Simulation summary

Formula, Symmetry, Theory, Lowest q = 0 optical phonon frequency ν_opt (minus sign if imaginary) [cm-1]
monoclinic NbMo2O8, C2/m, MACE-MPA-0 (machine-learned potential), -101.7